- trigonal WVS2Se2 (P3m1, no. 156): DFT (LDA) D(E) averaged from about 0.4 eV below to about 0.4 eV above EF 0.384 states/eV per atom, spin polarisation near the Fermi level -9.48 %, highest spin magnetic moment among all atomic sites 0.451 μ_B
- hexagonal ScCd3 (P63/mmc, no. 194), neutral Sc monovacancy, 24 atoms per supercell: DFT (r2SCAN) D(E) averaged from about 0.4 eV below to about 0.4 eV above EF 0.557 states/eV per atom